Simulation summary

PET-MAD-S 1.6 (machine-learned potential) run on BaSrMg [F-43m, no. 216] finished: Voigt–Reuss–Hill shear modulus = 6.52 GPa, aggregate Young's modulus Y (VRH) = 15.94 GPa, C11 = 22.63 GPa, C12 = 3.05 GPa, C44 = 4.94 GPa, Poisson's ratio (Voigt–Reuss–Hill average) = 0.223